Simulation summary

With DFT (PBEsol), we obtain for (Y, F) co-doped rutile TiO$_{2}$ with 1 Y replacing Ti and 1 F replacing O in 8 formula units (lowest-energy config. found, stress = 0, SG Cm, ideal rutile axes, a ≤ b) (remark: not checked against measurements) an a of 4.708 Å, a unit-cell dimension b of 4.708 Å, a c lattice parameter of 3.016 Å, a volume per formula unit of 33.36 Å³ and a maximum angular distortion of the unit cell from 90° of 3.5 degrees. Calculations on Ni in place of one Si atom 0.6 Å below the Ni-terminated δ-Ni2Si(100) surface (axes chosen so that b < a < c) with rev-vdW-DF2 (remark: this method missed its lab check on pure metals; the clean slab may be magnetic) yield a formation energy of substitutional Ni with respect to elemental solid Si and ferromagnetic bulk Ni of 2.07 eV. With r2SCAN molecular dynamics, we obtain for the recoil ejection of O from the surface of bare α-Al2O3(1-102) (single trajectory, topmost O bonded to 3 Al atoms of the slab and given 11.69 eV of kinetic energy along the outward normal, 1.22 nm² supercell, T = 0 K) a local moment μ_O (within atomic spheres, t = 4.62 fs) of 0.00 μ_B, a local moment μ_O (within atomic spheres, t = 9.76 fs) of 0.00 μ_B, a local moment μ_O (within atomic spheres, t = 14.81 fs) of 0.00 μ_B, a local moment μ_O (within atomic spheres, t = 22.38 fs) of 0.64 μ_B, a local moment μ_O (within atomic spheres, t = 32.19 fs) of 1.13 μ_B and a local moment μ_O (within atomic spheres, t = 44.05 fs) of 1.24 μ_B. With rev-vdW-DF2, we obtain for surface-bound Al(CH$_{3}$CH(CH$_{2}$)CH$_{3}$)2(acac) on NiAl(110) terminated by both aluminum and nickel atoms (acac: acetylacetonate) (remark: this method missed its lab check) an E$_{ads}$ (negative if bound) of -1.21 eV and a formation energy relative to Al(s), CH$_{4}$(g), H$_{2}$O(g) and H$_{2}$(g) of 7.33 eV. Calculations on a shorted capacitor of wurtzite Al0.67Sc0.33N (0001) between Ta-ended TaC(111) electrodes (8 cation planes thick, ordered alloy with zigzag chains of the rarer cation, rock-salt TaC strained to fit the film, abrupt single-domain model, at the interface that the polarization points away from) with r2SCAN+rVV10 (remark: not checked against measurements) yield a d(outermost film cations–first electrode plane) of 2.57 Å, a rumpling of the electrode's first atomic plane of 0.03 Å, an electrode Bader charge (half nearest the interface) of 3.45 e/nm², an average atoms-in-molecules (AIM) charge q(N) of the film's outermost nitrogen of -2.12 e and a greatest out-of-plane protrusion of the film's N atoms past its interfacial cation layer of 0.51 Å. Calculations on the gas-phase reaction AlMe2(OiPr) + HF → AlMe2F + iPrOH with r2SCAN-D4//PBE0-D3(BJ) (remark: not checked against measurements; the reactants first form a complex; the barrier from the reactants' complex may be much higher) yield an enthalpy of activation at 298 K (one step, relative to separated reactants) of -45.5 kJ mol⁻¹. Calculations on the $\mathrm{N_{O}}$-$\mathrm{H_{i}}$ complex in low quartz (silicon dioxide) (charge -1, spin 1/2, about C1 symmetry, nucleus: O with 2 Si at 1.60 to 1.68 Å, 2.73 Å from the atom with the most spin) with PBEsol on HSE06 geometries (remark: this charge is never the stable one) yield a Fermi contact hyperfine coupling a$_{iso}$ of ¹⁷O of -117 MHz, a uniaxial hyperfine constant b of the oxygen-17 nucleus (A∥ = a + 2b) of -10.7 MHz, a C$_{Q}$(¹⁷O) of -4.70 MHz and an integrated spin magnetization in the atom's Voronoi volume of 0.087 electrons. With ωB97X-D3(BJ), we obtain for the transition state of the gas-phase abstraction Ru(EtCp)2 + H → Ru(cyclo[C(CHCH3)CHCHCHCH])(EtCp) + H2 (doublet path) a breaking C–H bond length of 1.29 Å, a Mayer bond order of the breaking C–H bond of 0.54, a forming H-H bond distance of 0.99 Å and a forming-bond H-H bond order (Mayer) of 0.43. Calculations on the gas-phase reaction RuCl2(CO)3 → RuCl2(CO)2 + CO with RPBE//PBE0-D3(BJ) (remark: not checked against measurements) yield a ΔH_298K of reaction of 107.8 kJ mol⁻¹. Calculations on the ZrSi$_{2}$(021) slab with one Mo atom substituted at the Zr site 1.1 Å below its Si-terminated surface (axes c < a < b) with BEEF-vdW on rescaled rev-vdW-DF2 geometries (remark: the same calculation in rev-vdW-DF2 missed its lab check on pure metals) yield a Mo_Zr defect formation energy with chemical potentials from solid Mo and solid Zr of 1.19 eV and a segregation energy E$_{seg}$ with respect to the same type of site at a depth of 4.6 Å (negative if this site is favoured) of -0.56 eV. Calculations on the acid dissociation [CrO$_{2}$Cl(OH)] ⇌ [CrO$_{3}$Cl]⁻ + H⁺ in water with PBE0-D3(BJ)/SMD//B3LYP-D4 with no outer waters and a literature proton hydration energy (remark: the same calculation in ωB97M-V/SMD missed its lab check; the method's mean absolute error on like measurements is 4.1 log units) yield an acid dissociation exponent at 25 °C of -7.5. With RPBE ΔSCF on r2SCAN+rVV10 geometries, we obtain for a Mo atom (bonded to O and 4 Cl, and to 2 Ir of the surface) of intact adsorbed MoOCl4 on bare Ir(111) (coverage 0.98 per nm²) (remark: its lab check passed, but had no case like this; partly dissociated, with a bond stretched by over 18%; its calibration, in a metal, may not carry over; at best metastable, as a reacted form is lower; less sure for a transition metal in a compound) a Mo 3d5/2 binding energy (referenced to the Fermi level, calibrated to one measured line) of 229.22 eV. With rev-vdW-DF2, we obtain for CO adsorbed on CO-covered Ru(0001) (initial coverage 5.9 per nm²) (cell cross-section 1.02 nm^2) (remark: this method missed its lab check on clean surfaces) an E$_{ads}$ (negative if bound) of -1.90 eV and an adsorption energy difference from the bare surface (positive if weaker) of 0.12 eV. With CCSD(T)//ωB97X-D3(BJ), we obtain for the reaction MoOF$_{2}$(g) → MoF$_{2}$(g) + O(g) (remark: not checked against measurements; some of this molecule's thresholds have a large triples correction) a dissociation energy at 0 K of 6.87 eV. Calculations on a Si₂Ge≡Ge• centre near the SiO$_{2}$/relaxed Si$_{0.75}$Ge$_{0.25}$(001) interface (0.9 Å into the Si0.75Ge0.25 from interface 1, total charge 0, reaction: Ge• + H2 → Ge-H + H) with r2SCAN + transition-state theory with a kT/h prefactor (remark: one path at one site in one model; the released atom ends up bonded, not free; an end point may not be fully relaxed; the same calculation in HSE06 missed its lab check) yield a log10 k$_{f}$ (k$_{f}$ in s⁻¹, ZPE-corrected) at 125 °C of -2.0, a log10 k$_{f}$ (k$_{f}$ in s⁻¹, ZPE-corrected) at 400 °C of 4.3, a log10 of the backward rate constant in s⁻¹, including ZPE correction, at 125 °C of 7.7 and a log10 of the backward rate constant in s⁻¹, including ZPE correction, at 400 °C of 10.1. Calculations on the $\mathrm{W_{i}}$ defect in 4H-silicon carbide (4H polytype, charge 0, atom: Si with 4 C at 1.78 to 2.02 Å and 1 W at 2.24 Å, 2.2 Å from the defect) with r2SCAN ΔSCF (remark: such values missed their lab check; the frozen core may make Si's shifts 10 to 20% too large) yield a Si 2p BE shift referenced to the same crystallographic site in the pristine host of 0.06 eV, a ΔE$_{B}$(Si 2p) relative to the perfect-crystal Si site average of 0.08 eV, an initial-state Si 2p binding-energy shift with respect to the corresponding site in the pristine crystal of 0.31 eV and a screening contribution to the Si 2p binding-energy shift with respect to the corresponding site in the pristine crystal of -0.25 eV. With HSE06 hybrid DFT, we obtain for near-interfacial V_O defect with one N atom added, a-HfO$_{2}$ on a-InGaZn$_{4}$O$_{7}$ (6.7 Å into the a-InGaZn$_{4}$O$_{7}$ from interface 1) (remark: one site in one model; this method missed its lab check) an isotropic 14N hyperfine splitting constant of the atom bearing the most spin density, in the +3 charge state of 16.9 MHz. With r2SCAN+rVV10, we obtain for Hf$_{0.5}$Zr$_{0.5}$O$_{2}$ in the polar orthorhombic Pca2_1 structure with W replacing 6.25% of the cations and 3.12% of the cation sites left empty for charge compensation (zero stress, single Zr$_{15}$Hf$_{14}$W$_{2}$O$_{64}$ SQS, homogeneous polarization switching via the tetragonal phase) (remark: not checked against measurements; the tetragonal structure is distorted) a polarization reversal barrier of 49.3 meV per formula unit, an energy of the switched state relative to the initial state, with the dopant sites unchanged of 2.9 meV per formula unit and a spontaneous polarisation along c, taken as half the switched charge of 54.3 μC/cm2. Calculations on the $\mathrm{Ti_{Si}}$ defect in titanium disilicide in Cmcm (lowest among the forms found for sites of Wyckoff multiplicity 4 and point symmetry m2m) with PBEsol + dilute-defect thermodynamics (remark: not checked against measurements) yield an effective formation energy at 300 °C in the stoichiometric crystal of 2.26 eV, an apparent defect formation energy at 300 °C, 0.2 at.% excess Si of 3.83 eV and an apparent defect formation energy at 300 °C, 0.2 at.% excess Ti of -0.01 eV. With one-shot HSE06 on r2SCAN+rVV10 orbitals and geometries, we obtain for a free-standing (001) film of 6 cation layers cut from brookite (Pbca) TiO2 (indexed on a 9.2 × 5.4 × 5.1 Å cell, with 2 HCl taken up on each face per 50 Å² cell) (remark: not checked against measurements; sensitive to the arrangement of H) an ionisation potential shift relative to the clean slab (measured from the bulk valence band maximum, averaged over the two faces) of 0.69 eV. Calculations on an H atom (neighbours Ga at 1.79 Å (which has 4 O); nearest O at 1.94 and 2.21 Å) at interstitial H (charge 0; as H on metal; nearest metals Ga at 1.8 Å, Ga at 2.5 Å, Ga at 2.5 Å, Ga at 2.8 Å and Ga at 3.0 Å) in amorphous form of Ga$_{2}$O$_{3}$ with LAK on r2SCAN geometries (remark: a learned potential made the glass; this form is never the stable one in HSE06) yield a s-projected atomic spin population (PAW sphere) of 0.246 electrons. Calculations on an In atom (bonded to 6 O; 2.80 Å from the defect) at interstitial H (charge -1; as a hydroxyl; nearest metals Ga at 2.7 Å, In at 2.8 Å, In at 2.8 Å, Zn at 2.9 Å and In at 2.9 Å) in amorphous form of InGaZnO$_{4}$ with LAK on r2SCAN geometries (remark: such values missed their lab check, which had only other elements; a learned potential made the glass; it may ionize in a larger cell; metals trap two of the electrons, and in HSE06 such forms are almost never as stable as charge +1) yield a ¹¹⁵In quadrupolar coupling constant C_Q of 151 MHz. Calculations on interstitial Si in β-Si3N4 in P63/m (net spin 0 μB at charge -2 and 1 μB at charge -3) with HSE06 hybrid DFT (remark: such barriers missed their lab check, and real ones can be far lower) yield a Marcus barrier height for electron trapping at the defect with charge -2 of 0.09 eV and a ΔE$_{b}$ for h⁺ capture (Marcus), initial charge state -3 of 1.73 eV. Calculations on the reaction CH3CCH* → CH2CCH* + H* on Mo(110) with RPBE//rev-vdW-DF2 yield a forward barrier E$_{a}$,fwd, referenced to the adsorbed reactant of 0.77 eV and a transition-state energy referenced to the vapor-phase reactant of -2.32 eV. With r2SCAN meta-GGA, we obtain for an O atom (bonded to 3 In and 1 Zn; 2.76 Å from the defect) at an O vacancy holding one H (charge +1; as H on metal; the missing O was bonded to 3 In and 1 Zn; nearest metals Zn at 1.8 Å, In at 2.1 Å, In at 2.5 Å, In at 2.6 Å and Zn at 3.6 Å) in amorphous In-Ga-Zn-O (In:Ga:Zn = 3:1:2) (remark: not checked against measurements; a learned potential made the glass; without the cell's charged background, about 0.2 eV higher per unit of positive charge; with the core hole its sign may differ) an initial-state O 1s core-level shift (CLS) from the mean O binding energy in the defect-free film of 0.29 eV and a ΔE$_{B}$(O 1s, initial state) with respect to the same site in the defect-free cell of 0.06 eV. With PBE0-D3(BJ)/SMD//B3LYP-D4, we obtain for the aqueous reaction H3PO4 + [BF(OH)2(OSiH3)]⁻ → [P(O)(OH)2(OBF(OH)2)]⁻ + SiH3(OH) (in pure water, 1 M undissociated molecules, continuum solvation only) (remark: checked against only a few measurements) a change in Gibbs energy on reaction at 25 °C of -35.4 kJ mol⁻¹. Calculations on Mg$_{2}$Cu in Fddd ((001) surface on top, [110] current flow, single-crystal, purely diffuse surfaces, axes labelled a shortest, c longest) with r2SCAN + a Boltzmann size-effect model (remark: not checked against measurements; its bulk resistivity comes from a calculation that missed its lab check) yield a 295 K resistivity of a 5 nm-thick film of 18.1 uOhm cm, a 295 K resistivity of a 10 nm-thick film of 12.7 uOhm cm and a 295 K resistivity of a 20 nm-thick film of 9.57 uOhm cm. With ωB97X-D3(BJ), we obtain for gaseous COBr2⁺ (doublet, in loosely held pieces, cation of: carbonyl bromide) a harmonic vibrational frequency of mode 1 of 6 (ascending order) of 54 1/cm, a harmonic vibrational frequency of mode 2 of 6 (ascending order) of 76 1/cm, a harmonic vibrational frequency of mode 3 of 6 (ascending order) of 407 1/cm, a harmonic vibrational frequency of mode 4 of 6 (ascending order) of 450 1/cm, a harmonic vibrational frequency of mode 5 of 6 (ascending order) of 625 1/cm and a harmonic vibrational frequency of mode 6 of 6 (ascending order) of 2338 1/cm. Calculations on a free-standing (011) slab of monoclinic (P21/c) ZrO$_{2}$ with 16 cation layers (before adsorption) with r2SCAN+rVV10 (remark: not checked against measurements) yield a mean cation q$_{Bader}$ (cation layer 7 from the surface, two-face average) of 2.67 e and a mean cation q$_{Bader}$ (cation layer 8 from the surface, two-face average) of 2.67 e. Calculations on the reaction CH* → C* + H* on Ni/Si-terminated NiSi(111) precovered with 7.8 Si per nm² (cell cross-section 1.16 nm^2) with r2SCAN+rVV10//rev-vdW-DF2 (remark: the same calculation in rev-vdW-DF2 missed its lab check on clean surfaces' barriers) yield a coverage-induced shift of the transition-state energy from its clean-surface value, both relative to the gas phase of 0.04 eV. With transition-state theory on r2SCAN-D4//PBE0-D3(BJ), we obtain for the gas-phase reaction SiMe4 + H2S → SiMe3(SH) + CH4 (remark: not checked against measurements; the barrier from the reactants' complex may be much higher) a lg(k′/s⁻¹) at 200 °C and 100 Pa coreactant partial pressure, pseudo-first-order of -19.0, a lg(k′/s⁻¹) at 300 °C and 100 Pa coreactant partial pressure, pseudo-first-order of -15.1 and a lg(k′/s⁻¹) at 400 °C and 100 Pa coreactant partial pressure, pseudo-first-order of -12.4. Calculations on 1/3[1$\bar{1}$00](0001) slip in titanium in P6$_{3}$/mmc (ε$_{xx}$ = ε$_{yy}$ = −2%, with x and y in the plane) with r2SCAN meta-GGA yield a magnitude of the slip vector of 1.661 Å.